{"compound": "GaN (gallium(III) nitride)", "system": "Mo in an interstitial position, overall spin moment 3 μB when the defect charge is +3, 2 μB when it is +2", "method": "r2SCAN + one-dimensional multiphonon theory with HSE06 coupling", "remark": "from an extrapolated curve; other routes probably dominate; such values missed their lab check badly, and real capture can be far faster", "direct multiphonon-emission cross section for conduction-band electron capture at 300 K, q = +3 [cm²]": 1.4e-15}
{"compound": "adsorbed HCl on bare amorphous Al2O3", "system": "0.90 intact molecules per nm²", "method": "ωB97M-V//r2SCAN+rVV10", "remark": "not checked against measurements; one small patch, and a learned potential made the glass; at best metastable, as a reacted form is lower in r2SCAN+rVV10", "electronic adsorption energy ΔE_ads, exothermic negative [eV]": -0.60}
{"compound": "amorphous 1:3:2 indium-gallium-zinc oxide", "system": "Ga atom (with a share of the trapped electrons; neighbours O at 1.91, 1.92 and 1.95 Å; nearest metal Zn at 2.37 Å; 2.94 Å from the defect) at interstitial H (charge -1; as a hydroxyl; nearest metals Ga at 2.3 Å, Zn at 2.5 Å, Ga at 2.8 Å, Zn at 2.8 Å and Ga at 2.9 Å)", "method": "LAK on r2SCAN geometries", "remark": "such values missed their lab check; a learned potential made the glass; metals trap two of the electrons, and in HSE06 such forms are almost never as stable as charge +1", "C_Q(⁷¹Ga) [MHz]": -27.8, "asymmetry parameter of the nuclear quadrupole interaction": 0.02}
{"compound": "amorphous 5:1:6 indium-gallium-zinc oxide", "system": "O atom (neighbours Zn at 1.96 Å (which has 4 O), Zn at 2.02 Å (4 O), In at 2.09 Å (4 O), Zn at 2.10 Å (4 O); 2.3 Å from the defect) at an O vacancy (charge 0; the missing O was bonded to 2 In and 2 Zn; nearest metals Zn at 2.1 Å, In at 2.3 Å, Zn at 2.3 Å, In at 2.5 Å and Zn at 2.9 Å)", "method": "r2SCAN ΔSCF", "remark": "not checked against measurements; a learned potential made the glass; it may ionize in a larger cell", "XPS chemical shift ΔEb of the O 1s level relative to its mean in the defect-free film [eV]": 0.15}
{"compound": "bare MgO(100)", "system": "O atom (bonded to C, and to Mg of the surface; one of 2 alike) of intact adsorbed CO2, coverage 0.71 per nm²", "method": "HSE06 ΔSCF on r2SCAN+rVV10 geometries", "remark": "not checked against measurements", "EB(O 1s) − EB(O 1s, O bonded to C in CO2 gas) [eV]": -5.39}
{"compound": "unsupported 6-cation-layer (100) slab cleaved from ferroelectric o-HfO2 (Pca21)", "system": "polarization along c, NH substituted for O on both surfaces, 2 per surface per 25 Å² cell", "method": "one-shot HSE06 on r2SCAN+rVV10 orbitals and geometries", "remark": "this method missed its lab check; sensitive to the arrangement of H; the k-mesh can miss a band edge", "ionisation energy from the bulk band edge (mean of both faces) [eV]": 6.67}
{"compound": "otherwise H-terminated Si(001)-(2×1) with rebonded SB steps", "system": "reaction GeCl4(g) → GeCl3* + Cl* (dissociative adsorption) at two neighbouring rebonded atoms at a step's foot (bare Si and bare Si), in-plane supercell area 4.73 nm²", "method": "r2SCAN+rVV10", "change in activation energy on including ZPE, with the adsorbed state as the initial state [eV]": -0.01, "difference in zero-point energy between the transition state and the separated reactants [eV]": 0.00, "zero-point energy correction to the adsorption energy before reaction [eV]": 0.01, "zero-point energy correction to the reaction energy from the separated reactants to the product [eV]": 0.03}
{"compound": "TiAl (titanium aluminide)", "space_group": "P4/mmm, No. 123", "system": "freestanding 0.46-nm-thick (111)-oriented thin film, 2 atomic monolayers, 300 K, J ∥ [11-2], 4-atom cell indexing", "method": "PBEsol on rescaled r2SCAN geometries", "remark": "not checked against measurements; a lower magnetic state may have been missed", "Sharvin conductance per unit width [G₀/nm]": 3.95, "G_ballistic/A [×10¹⁵ S/m²]": 0.665, "area-normalized ballistic conductance relative to bulk": 0.792, "σ/σ_bulk in the constant relaxation time approximation with τ = τ_bulk": 0.583, "relative contribution of the majority spin channel to the total ballistic conductance [%]": 45}
{"compound": "bare a-InGaZnO4", "system": "Cl atom (bonded to 2 Zn of the surface) of reacted Cl2 (split into Cl (on Zn) and Cl (on O and Zn)), adsorbed at an areal density of 0.86/nm²", "method": "r2SCAN ΔSCF on r2SCAN+rVV10 geometries", "remark": "not checked against measurements; one small patch, and a learned potential made the glass; other products may be lower", "Cl 2p3/2 core-electron binding energy shift (ΔCEBE) relative to Cl bound to Cl in an isolated Cl2 molecule [eV]": -2.90, "initial-state part of the Cl 2p3/2 XPS chemical shift relative to chlorine bonded to one neighboring chlorine in Cl2 vapor [eV]": -0.97, "final-state part of ΔBE(Cl 2p3/2) vs. Cl bonded to Cl in Cl2(g) [eV]": -1.93}
{"compound": "ZnO (zinc(II) oxide)", "system": "Cu-vacancy pair (Cu_Zn–V_Zn), charge -2, spin 1/2, about Cs symmetry, nucleus: O with 4 Zn at 1.96 to 1.99 Å, 4.87 Å from the atom with the most spin, mean of 2 alike", "method": "PBEsol on HSE06 geometries", "isotropic part of the ¹⁷O hyperfine tensor [MHz]": -0.64, "anisotropic ¹⁷O hyperfine coupling constant b (A∥ = a + 2b) [MHz]": -0.79, "spin density integrated over the atom's Voronoi cell [electrons]": 0.004}
{"compound": "reaction HCl* + O* → OH* + Cl* on Al/Ni-terminated NiAl(110)", "method": "rev-vdW-DF2", "remark": "this method missed its lab check; a lower minimum lies just before the saddle; the top lies below the separated reactants or products", "activation barrier with respect to the separately adsorbed reactants [eV]": -0.09}
{"compound": "acid-mediated hydrolysis of the phosphorus–fluorine bond of the [PH(O)2–F]⁻ ion by H3O⁺ in aqueous medium", "system": "plus 3 explicit H2O, etchant conc. 1 M, proceeding associatively", "method": "B3LYP-D4/C-PCM", "remark": "this method missed its lab check; probably too high, as the hydronium must stay beside the bond", "ΔG at 25 °C from the lower to the upper of the two points defining the ωB97M-V barrier [kJ mol⁻¹]": 100.7}